With hybrid DFT (HSE06), we obtain for Ca1 F8 Na2 Tl1 (Pmmm) a largest magnitude of the magnetisation integrated over one F-centred atomic sphere of 0.26 μB.